Computed values

When a pair made of a B dopant on an Al site and an interstitial H atom in 2H-aluminium nitride (charge 0, spin 1/2, about Cs symmetry, nucleus: Al with 4 N at 1.89 to 1.93 Å, 3.13 Å from the atom with the most spin, mean of 2 alike) is calculated with HSE06 hybrid DFT (remark: this charge is never the stable one; the isotropic part lacks core polarization), the a$_{iso}$(²⁷Al) is 19.9 MHz and the ²⁷Al anisotropic hyperfine constant b (A∥ = a + 2b) is 1.42 MHz.